Computed values

Q: What does LDA give for SnSSe on SnS2 with the Se plane at the interface (Se-Sn-S upward), AbC BcA stacking (sites lettered from the bottom, anions in capitals, strained to a common lattice) (remark: not checked against measurements)?
A: The absolute VBM position (referenced to the vacuum above) is -6.312 eV and the conduction-band minimum (CBM) measured from the upper-surface vacuum level is -5.903 eV.

Q: What does optB86b-vdW give for a parallel bilayer of WSi2N4 in AbBcBbA BcCaCcB stacking (at -2% biaxial strain, sites lettered from the bottom, anions in capitals) (remark: not checked against measurements)?
A: The absolute VBM position (referenced to the vacuum above) is -5.477 eV and the conduction-band minimum (CBM) measured from the upper-surface vacuum level is -3.087 eV.

Q: What does PBEsol give for an α-In2Se3-type monolayer of Ga2SSe2 (S-Ga-Se-Ga-Se from the bottom) (the polar form is the one with its fourfold metal below, in the reversed form with its fourfold metal above, on the polar form's lattice) (remark: not checked against measurements)?
A: The absolute VBM position (referenced to the vacuum above) is -4.833 eV and the conduction-band minimum (CBM) measured from the upper-surface vacuum level is -3.603 eV.

Task: estimate the rev-vdW-DF2 result for a parallel bilayer of GaSe-type GaTe in AbbA BccB stacking (sites lettered from the bottom, anions in capitals) (remark: not checked against measurements).
Answer: absolute VBM position (referenced to the vacuum above) -5.114 eV and conduction-band minimum (CBM) measured from the upper-surface vacuum level -4.242 eV

Task: estimate the rev-vdW-DF2 result for a bilayer of BiTeCl (Te-Bi-Cl from the bottom) on BiTeCl (Cl-Bi-Te from the bottom) in AcB CbA stacking (sites lettered from the bottom, anions in capitals) (remark: not checked against measurements).
Answer: absolute VBM position (referenced to the vacuum above) -6.631 eV and conduction-band minimum (CBM) measured from the upper-surface vacuum level -5.282 eV

Q: What does HSE06 on r2SCAN+rVV10 geometries give for a bilayer of BiTeI (I-Bi-Te from the bottom) on BiTeI (Te-Bi-I from the bottom) in AbC BcA stacking (sites lettered from the bottom, anions in capitals) (remark: not checked against measurements)?
A: The valence band edge vs. the vacuum level above the top surface (at 0.24 of the way along Γ→K) is -5.932 eV, the share of the VBM partial charge density in layer 1 from the bottom is 50 %, the share of the VBM partial charge density in layer 2 from the bottom is 50 %, the Γ-valley conduction band edge E_c relative to the vacuum level on the upper side is -3.961 eV, the layer-resolved CBM weight (layer 1, numbered bottom to top) is 50 % and the layer-resolved CBM weight (layer 2, numbered bottom to top) is 50 %.

Task: estimate the HSE06 on r2SCAN+rVV10 geometries result for a two-layer HfSSe on ZrS2 heterostructure in the AbC AcB stacking, with Se-Hf-S sequence from the bottom in the top layer (sites lettered from the bottom, anions in capitals, strained to a common lattice) (remark: not checked against measurements).
Answer: zone-center VBM energy with the top-side vacuum level set to zero -6.324 eV, share of the VBM partial charge density in layer 1 from the bottom 0.00 %, share of the VBM partial charge density in layer 2 from the bottom 100 %, E_CBM at M w.r.t. the vacuum above the top surface -5.000 eV, layer-resolved CBM weight (layer 1, numbered bottom to top) 100 % and layer-resolved CBM weight (layer 2, numbered bottom to top) 0.00 %

Task: estimate the optB86b-vdW result for a parallel bilayer of H-WTe2 on ZrS2 in AbC BcB stacking (sites lettered from the bottom, anions in capitals, strained to a common lattice) (remark: not checked against measurements; rough, as the gap is nearly or fully closed).
Answer: absolute VBM position (referenced to the vacuum above) -4.934 eV and conduction-band minimum (CBM) measured from the upper-surface vacuum level -5.002 eV